Calculated properties

rSCAN predicts that TiRuO₃ (R3c, No. 161) (remark: doubtful: it includes the strain energy of another functional's geometry) has an enthalpy of formation of -2.3 eV per atom. GGA-PBEsol gives SnWO₅ (Amm2, No. 38) an enthalpy of formation of -1.8 eV per atom. LDA predicts that MgGeSi₂N₄ (I-4, No. 82) has an enthalpy of formation of -0.9 eV per atom. PBE+U predicts that CaVGe₂O₇ (Ama2, No. 40) has an enthalpy of formation of -2.4 eV per atom. GGA-PBEsol predicts that Sn₃Pb₄Si₃ (Cm, No. 8) has an enthalpy of formation of 0.3 eV per atom. r²SCAN+rVV10 predicts that MoAg (R-3m) has an enthalpy of formation of 0.6 eV per atom. GGA-PBEsol predicts that alpha-Ga₂O₃ has an enthalpy of formation of -1.9 eV per atom. Experiment gives Ga2O3 (C2/m) a formation enthalpy of -1080 kJ/mol (298 K). GGA-PBE predicts that Zr₃Si₃N₈ (Imm2, No. 44) has an enthalpy of formation of -1.0 eV per atom. GGA-PBEsol gives HfNiSi₂ (Pmma, No. 51) (remark: doubtful: it includes the strain energy of another functional's geometry) an enthalpy of formation of -0.5 eV per atom. GGA-PBEsol predicts that K₂PtF₄ (I4/mmm, No. 139) has an enthalpy of formation of -1.9 eV per atom. r²SCAN+D4 gives Al₄TeSe₂S (R3m, No. 160) (remark: doubtful: it includes the strain energy of another functional's geometry) an enthalpy of formation of -0.7 eV per atom. rVV10 gives Hf₂TiN₃ (C2/m, No. 12) (C2/m ordering) (remark: doubtful: it includes the strain energy of another functional's geometry) an enthalpy of formation of -1.7 eV per atom.